## amorphous In-Ga-Zn oxide (In:Ga:Zn = 3:2:1), O atom (bonded to 2 In and 1 Ga at 1.94 to 2.07 Å), defect-free, quenched sample 2
HSE06 on r²SCAN geometries results
remark: such values missed their lab check; a learned potential made the glass
¹⁷O quadrupolar coupling constant C_Q: 6.08 MHz

## gas-phase dissociative ionization e⁻ + BCl2(OtBu) → BCl2⁺ + OtBu + 2 e⁻
B2GP-PLYP-D3(BJ)//ωB97X-D3(BJ) results
remark: not checked against measurements
thermochemical onset at 0 K: 13.14 eV

## adsorbate-free TiN(100) paired with non-crystalline SiO₂ bearing 4.1 OH per square nanometre, initial uptake of bis(tert-butylimido)bis(dimethylamido)molybdenum after the inhibitor butanal (100 Pa; a layer with a one-molecule gap in each cell wherever it stays), precursor at 10 Pa
transition-state theory on optB88-vdW//r²SCAN+rVV10 (no better than guessing on published processes) results
remark: r2SCAN+rVV10 missed its lab check on sticking probabilities; first steps on ideal surfaces, not a film's selectivity; one patch of a glass that a learned potential made; the limits are for a further step that takes 1 s or no time; the slab has a lower form; this approach missed its lab check on selectivity; uptake on SiO2 may be too high; uptake on TiN(100) is rough
lower limit of log10 of the uptake rate on TiN(100) over that on SiO₂ at 350 °C: -23.9
upper limit of the common logarithm of the ratio of the uptake rate on the (100) surface of TiN to that on SiO₂ at 350 °C: -21.5

## β-Si₃N₄ (0001) surface with NH₂ and NH densities of 6.0 and 6.0 nm⁻², respectively, reaction N-H* + Ta(NtBu)(NEt2)3 → N-Ta(NtBu)(NEt2)2* + HNEt2 (first ligand exchange), 1.50 nm² cell
rev-vdW-DF2//r²SCAN+rVV10 results
remark: not checked against measurements
E_ads before reaction (negative = bound): -0.82 eV
ΔE_rxn from the separated reactants to the separated products: -0.47 eV
overall reaction energy at the best site found, separated reactants to separated products: -0.58 eV
reaction energy to the adsorbed product state, referenced to the separated reactants, before desorption: 0.12 eV

## ligand-exchange intermediate for MoO₂Cl₂(g) + AlI₃(g) → MoO₂ClI(g) + AlClI₂(g), singlet, with both the old and the new bonds
ωB97X-D3(BJ) results
entropy difference ΔS vs. free reactants (298 K, 1 bar): -166.3 J/(mol K)
net charge of the first reactant fragment from Hirshfeld population analysis: -0.02 e

## Mo in Im-3m, freestanding NW (wire axis ∥ [100], D = 0.75 nm), 9 atoms per repeat
r²SCAN results
remark: magnetic here, unlike the bulk, perhaps spuriously; functionals differ widely on its moments; another spin state competes
density of states at the Fermi level: 1.07 states/(eV atom)

## amorphous In-Ga-Zn oxide (In:Ga:Zn = 5:1:3), Zn atom (bonded to 4 O; 3.30 Å from the defect) at an O vacancy (charge +2; the missing O was bonded to 2 In and 2 Zn; nearest metals Zn at 2.3 Å, In at 2.6 Å, Zn at 2.8 Å, In at 2.8 Å and Ga at 3.1 Å)
HSE06 on r²SCAN geometries results
remark: such values missed their lab check; a learned potential made the glass; includes a lasting rearrangement of the glass
nuclear quadrupole coupling constant C_Q of ⁶⁷Zn: -22.4 MHz

## alpha-quartz SiO₂ in P3₂21, N_O, in its lowest form at each charge
HSE06 results
remark: the supercell may bias an open shell's anisotropy; not checked against measurements
minimum principal component of the elastic dipole tensor for q = 0 (positive = expansive): -0.4 eV
intermediate principal elastic dipole component, charge 0 (sign convention: positive = expansive): 0.3 eV
highest principal component of the elastic dipole tensor, P_max (charge state 0, positive for expansion of the host): 1.7 eV

## gaseous MnCl3, name: manganese trichloride
PBE0-D3(BJ)//ωB97X-D3(BJ) results
remark: not checked against measurements
vertical ionisation energy (VIE): 10.82 eV
AIE (cation rearranges): 10.39 eV
vertical electron affinity: 3.80 eV
AEA: 4.48 eV
anion VDE: 5.06 eV

## Au in Fm-3m, free-standing 1.75 nm thick (110) film, 12 atomic layers, 300 K, current along [001]
RPBE on rescaled r²SCAN geometries results
remark: not checked against measurements
Sharvin conductance per unit width: 16.4 G₀/nm
Sharvin conductance per unit cross section G_Sh/A: 0.715 ×10¹⁵ S/m²
conductance per unit cross section relative to bulk in the ballistic limit: 0.853
conductivity relative to bulk at the same constant relaxation time: 0.699

## neutral Pd atom interacting with a neutral Lu atom in vacuum, lowest electronic state found, spin-unrestricted
scalar-relativistic r²SCAN results
⟨S²⟩ at 1.4 Å: 0.76
⟨S²⟩ at 1.5 Å: 0.76
⟨S²⟩ at 1.6 Å: 0.76
⟨S²⟩ at 1.8 Å: 0.77
⟨S²⟩ at 2 Å: 0.77
⟨S²⟩ at 2.2 Å: 0.77

## one Ru ad-atom on Ru(0001) covered by 1.0 ML of pseudomorphic Pt
transition-state theory on r²SCAN+rVV10 results
remark: not checked against measurements; the added element's arrangement is assumed
Γ_hop per path in the easiest direction at 25 °C: 1.7e+10 s⁻¹
Γ_hop per path in the easiest direction at 100 °C: 4.3e+10 s⁻¹

## bare Si(100), with buckled dimers (p(2×2)), C atom (bonded to O and Mo; C-O 1.14 Å, C-Mo 2.11 Å; one of 2 alike) of intact adsorbed Mo(CO)6, coverage 0.85 per nm²
r²SCAN+rVV10 results
remark: at best metastable, as a reacted form is lower
vertical distance above the highest heavy atom of the adsorbate-free surface: 3.8 Å

## amorphous oxide with a metal composition of In:Ga:Zn = 1:1:2, O atom (bonded to 1 Ga and 2 Zn; 2.71 Å from the defect) at an O vacancy holding one H (charge -1; as H on metal; the missing O was bonded to 1 In, 1 Ga and 2 Zn; nearest metals In at 1.7 Å, In at 2.1 Å, Zn at 2.2 Å, Ga at 2.7 Å and Zn at 3.2 Å)
LAK on r²SCAN geometries results
remark: such values missed their lab check; a learned potential made the glass; metals trap two of the electrons, and in HSE06 such forms are almost never as stable as charge +1; includes a lasting rearrangement of the glass
¹⁷O quadrupolar coupling constant C_Q: 5.06 MHz

## originally adsorbate-free Ge(100) with buckled dimer rows in p(2×2) order, with 4.7 F nm⁻² added by adsorption, reaction F(g) → F(surface), 1.28 nm² cell
RPBE//r²SCAN+rVV10 results
remark: r2SCAN+rVV10 missed its lab check on metals
average reaction energy from zero to this coverage: -4.30 eV

## W in Im-3m, bound vacancy–chlorine pair, Cl next to 9 W
r²SCAN results
Bader charge on Cl: -0.78 e
Bader atomic volume of chlorine: 14.5 Å3

## unsupported 6-cation-layer (010) slab cleaved from ferroelectric o-HfO₂ (Pca21), polar axis c, at +3% biaxial strain, bare
r²SCAN+rVV10 results
remark: the same calculation in HSE06 missed its lab check; it may have no barrier to the lower form; only metastable; the k-mesh can miss a band edge
ionization energy (IE) from the bulk VBM to the mean vacuum level of the two faces: 8.04 eV

## indium aluminum nitride (InAl₇N₈) in Cm, Nb_In, an ordered alloy
DD-RSH-CAM results
zero-phonon line (ZPL) for hole capture at q = +1: 3.25 eV
Franck-Condon shift d_FC for capture of a hole by a center of charge +1: 0.73 eV
mean phonon energy ħω for hole capture at q = +1: 91 meV
S (Huang–Rhys, lower bound) for h⁺ capture at q = +1: 8.0
crossing-point barrier for nonradiative multiphonon hole capture by the center in charge state +1: 2.19 eV
vertical emission energy for radiative hole capture by the +1 state: 2.52 eV

## neutral Br atom interacting with a neutral Ru atom in vacuum, lowest electronic state found, classical scattering by the repulsive part of the potential, by centre-of-mass energy
scalar-relativistic MP2 results
remark: not checked against measurements
elastic momentum-transfer cross section Q_m at 100 eV: 4.51 Å²
elastic momentum-transfer cross section Q_m at 300 eV: 2.94 Å²
elastic momentum-transfer cross section Q_m at 1000 eV: 1.60 Å²
elastic momentum-transfer cross section Q_m at 3000 eV: 0.843 Å²

## IrAl(001)/KNbO₃(001)/IrAl(001) capacitor (P4mm film, Ir-terminated electrodes) under short-circuit boundary conditions, 17 cation planes thick, ending in KO, CsCl-type IrAl strained to fit the film, abrupt single-domain model
r²SCAN+rVV10 results
remark: not checked against measurements
mean out-of-plane polar cation–anion displacement δ_z in the bulk crystal: 0.14 Å

## pristine Cu₂O(111), ordered monolayer of the phosphonic acid C11H26NO3P (R-PO(OH)2 → RPO3H* + H*, R = 11-aminoundecyl, H* on a surface anion), 3.23 molecules per nm², 1 per cell
r²SCAN+rVV10 on rev-vdW-DF2 geometries results
remark: not checked against measurements; a non-stoichiometric surface may be more stable; includes a rearrangement of the surface
ΔE_rxn per molecule (vs uncoated surface + gas, negative if favourable): -3.20 eV

## perovskite cell of 4 SrTiO₃ units with co-substitution of 1 Ti by Zn and 2 Sr by La, lowest arrangement found, stress-free, space group P1, pseudocubic axes a ≤ b ≤ c
GGA-PBEsol results
remark: not checked against measurements; the cell is polar, so this may be a frozen ferroelectric's response; omits the quantum motion that keeps real SrTiO3 non-polar; includes local shifts around the defects
P_ionic from formal oxidation states: 14.0 μC/cm²

## 3-atom niobium nucleus on the surface of monolayer MoS₂, lowest form found, unreacted with the surface
rev-vdW-DF2 results
remark: the same calculation in r2SCAN+rVV10 missed its lab check; rests on an intact structure that is metastable against reacting with the surface
E_b/n relative to isolated adatoms (positive = attractive): 1.79 eV
single-atom removal energy, referenced to an isolated adatom on the surface: 2.88 eV
ΔE per atom relative to bulk metal: 2.61 eV

## aqueous half-reaction [CrO2F2] + 2 H2O + 3 H⁺ + 3 e⁻ ⇌ [CrF2(OH)(H2O)3]
r²SCAN-D4/SMD//B3LYP-D4 with no outer waters results
remark: the same calculation in ωB97M-V/SMD missed its lab check; the method's mean absolute error on like measurements is 0.26 V
standard reduction potential E° versus the standard hydrogen electrode: 1.03 V